With r2SCAN ΔSCF, we obtain for the nearest metal to an H on metal at an O vacancy holding one H (charge +1) in amorphous InGaZnO4 with a low mass density of 4.75 g cm⁻³ (remark: not checked against measurements; a learned potential made the glass; some sites include a lasting rearrangement of the glass) a scatter (1σ) of the core-level Ga 2p binding-energy shift (over 12 sites where that is Ga) of 0.29 eV and a scatter (1σ) of the core-level In 3d binding-energy shift (over 7 sites where that is In) of 0.20 eV.

Calculations on the nearest metal to an H on metal at an O vacancy holding one H (charge -1; with two electrons trapped on metals) in Ga2O3 in the amorphous phase with r2SCAN ΔSCF (remark: not checked against measurements; a learned potential made the glass; some sites include a lasting rearrangement of the glass; most sites are probably less stable than at charge +1) yield a scatter (1σ) of the core-level Ga 2p binding-energy shift (over 10 sites where that is Ga) of 0.28 eV.